Calculated properties

wurtzite GaN [P6_3mc], F_i-Mn_Ga, charge +2, spin 1/2, about Cs symmetry, nucleus: Ga with 4 N at 1.93 to 1.99 Å, 3.19 Å from the atom with the most spin, mean of 2 alike by PBEsol on HSE06 geometries (remark: may be spin-contaminated; the isotropic part lacks core polarization) -> isotropic hyperfine parameter a(⁶⁹Ga) 54.5 MHz, dipolar hyperfine coupling T(⁶⁹Ga) (A∥ = A_iso + 2T) 4.66 MHz